LiCrGe2O6 (010) surface (C2/c), d_slab = 8.5 Å
functional: PBEsol
surface energy: 1.73 J/m2

Pt2Pd4In (C2/m), (001) surface, 12.5 Å film
functional: r²SCAN+SOC
density of states within about 0.2 eV of the Fermi level: 0.889 states/eV per atom